{"compound": "BaCu₂O₂ (barium copper oxide)", "space_group": "I4₁/amd", "method": "Boltzmann equation in the hybrid HSE06", "share of the lattice thermal conductivity that is tunnelling between modes in HSE06 at 300 K [%]": 13.1, "ratio of the best direction's lattice thermal conductivity to the worst's at 300 K by the Boltzmann equation in HSE06": 1.54, "lattice thermal conductivity in its worst direction at 300 K by the Boltzmann equation in HSE06 [W/(m K)]": 1.81, "mean width of the phonons, as a share of their frequency, in HSE06 at 300 K [%]": 5.0, "mean lattice thermal conductivity at 300 K by the Boltzmann equation in HSE06 [W/(m K)]": 2.46}
{"compound": "NaTlNiF₆ (sodium thallium nickel fluoride)", "space_group": "P3̄1c", "method": "Boltzmann equation in the hybrid HSE06", "share of the lattice thermal conductivity that is tunnelling between modes in HSE06 at 300 K [%]": 18.2, "mean width of the phonons, as a share of their frequency, in HSE06 at 300 K [%]": 4.7}
{"compound": "wolframite-type nickel(II) molybdate", "space_group": "P2/c", "method": "Boltzmann equation in the hybrid HSE06", "share of the lattice thermal conductivity that is tunnelling between modes in HSE06 at 300 K [%]": 5.76, "mean width of the phonons, as a share of their frequency, in HSE06 at 300 K [%]": 2.4}
{"compound": "GeW₂O₈", "space_group": "P2/c", "method": "Boltzmann equation in the hybrid HSE06", "share of the lattice thermal conductivity that is tunnelling between modes in HSE06 at 300 K [%]": 5.38, "ratio of the best direction's lattice thermal conductivity to the worst's at 300 K by the Boltzmann equation in HSE06": 1.39, "lattice thermal conductivity in its worst direction at 300 K by the Boltzmann equation in HSE06 [W/(m K)]": 7.11, "mean width of the phonons, as a share of their frequency, in HSE06 at 300 K [%]": 1.7, "mean lattice thermal conductivity at 300 K by the Boltzmann equation in HSE06 [W/(m K)]": 8.20}
{"compound": "chalcopyrite MgSiAs2", "space_group": "I-42d", "method": "Boltzmann equation in the hybrid HSE06", "share of the lattice thermal conductivity that is tunnelling between modes in HSE06 at 300 K [%]": 0.63, "ratio of the best direction's lattice thermal conductivity to the worst's at 300 K by the Boltzmann equation in HSE06": 1.00, "lattice thermal conductivity in its worst direction at 300 K by the Boltzmann equation in HSE06 [W/(m K)]": 19.91, "mean width of the phonons, as a share of their frequency, in HSE06 at 300 K [%]": 0.5, "mean lattice thermal conductivity at 300 K by the Boltzmann equation in HSE06 [W/(m K)]": 19.93}
{"compound": "PbAl₄O₈ (lead aluminum oxide)", "space_group": "C2/m", "method": "Boltzmann equation in the hybrid HSE06", "share of the lattice thermal conductivity that is tunnelling between modes in HSE06 at 300 K [%]": 3.21, "ratio of the best direction's lattice thermal conductivity to the worst's at 300 K by the Boltzmann equation in HSE06": 2.25, "lattice thermal conductivity in its worst direction at 300 K by the Boltzmann equation in HSE06 [W/(m K)]": 9.74, "mean width of the phonons, as a share of their frequency, in HSE06 at 300 K [%]": 1.3, "mean lattice thermal conductivity at 300 K by the Boltzmann equation in HSE06 [W/(m K)]": 14.46}
{"compound": "scheelite-type strontium tungsten oxide", "method": "Boltzmann equation in the hybrid HSE06", "share of the lattice thermal conductivity that is tunnelling between modes in HSE06 at 300 K [%]": 9.68, "ratio of the best direction's lattice thermal conductivity to the worst's at 300 K by the Boltzmann equation in HSE06": 1.03, "lattice thermal conductivity in its worst direction at 300 K by the Boltzmann equation in HSE06 [W/(m K)]": 2.51, "mean width of the phonons, as a share of their frequency, in HSE06 at 300 K [%]": 2.4, "mean lattice thermal conductivity at 300 K by the Boltzmann equation in HSE06 [W/(m K)]": 2.57, "observed": "thermal conductivity = 3 W/(m K) (single crystal, 298 K)"}